Calculated properties

amorphous form of InGaZnO$_4$, O atom (bonded to 1 In, 1 Ga and 2 Zn at 1.83 to 2.14 Å), no defects, quench #5 | HSE06 on r2SCAN geometries (remark: such values missed their lab check; a learned potential made the glass) | C_Q (e²qQ/h) of ¹⁷O: -3.16 MHz